| compound | space group | case | method | result |
|---|---|---|---|---|
| C14H14N4O4 | P-1 | at 2 GPa | HSE06+D3 | maximum distance from H to its first-shell neighbors 1.092 Å; volume change -10.31 % |
| C26H12Br4FeO2S12 | C2/c | -1% biaxial strain in the (001) plane | r2SCAN+D3(BJ) | maximum distance from H to its first-shell neighbors 1.083 Å |
| C7H3IN4 | P21 | at 3 GPa | r2SCAN+D3(BJ) | maximum distance from H to its first-shell neighbors 1.079 Å; volume change -13.62 % |
| Sn4H8N2S2 | C2/c | +1% biaxial strain in the (001) plane | r2SCAN+rVV10 | maximum distance from H to its first-shell neighbors 1.719 Å; out-of-plane strain normal to (001) -0.446 % |
| C28H18N2O2 | P21/c | at 6 GPa | r2SCAN+D3(BJ) | maximum distance from H to its first-shell neighbors 1.080 Å; volume change -18.38 % |
| C4H11NO2Te | Pmn21 | at 3 GPa | r2SCAN+D3(BJ) | maximum distance from H to its first-shell neighbors 1.095 Å; volume change -14.64 % |
| C7H5NO5 | P-1 | -1.5% biaxial strain in the (001) plane | HSE06+D3 | maximum distance from H to its first-shell neighbors 1.081 Å |
| C3H5N9 | P-1 | - | r2SCAN+D3(BJ) | maximum distance from H to its first-shell neighbors 1.092 Å |
| C2H6Cl5TaTe | Cmc21 | at 1 GPa | r2SCAN+D3(BJ) | maximum distance from H to its first-shell neighbors 1.087 Å; volume change -6.961 % |
| C18H10Cl2O2S2 | P-1 | -3.6% uniaxial strain along [100] | r2SCAN+D3(BJ) | maximum distance from H to its first-shell neighbors 1.091 Å |
| C20H16Br4FeS8Se8 | P-1 | -0.5% uniaxial strain along [010] | rVV10 | maximum distance from H to its first-shell neighbors 1.100 Å |
| C6H16O14 | P-1 | at 0.5 GPa | HSE06+D3 | maximum distance from H to its first-shell neighbors 1.003 Å; volume change -1.461 % |
| C15H15N3O2 | P-1 | at 3 GPa | rVV10 | maximum distance from H to its first-shell neighbors 1.101 Å; volume change -12.80 % |
| C20H10N4O2 | P-1 | - | r2SCAN+D3(BJ) | maximum distance from H to its first-shell neighbors 1.084 Å |
| C36H30N4 | P-1 | at 2 GPa | rVV10 | maximum distance from H to its first-shell neighbors 1.102 Å; volume change -10.79 % |
| C7H3F2N | P21/m | at 6 GPa | HSE06+D3 | maximum distance from H to its first-shell neighbors 1.075 Å; volume change -22.22 % |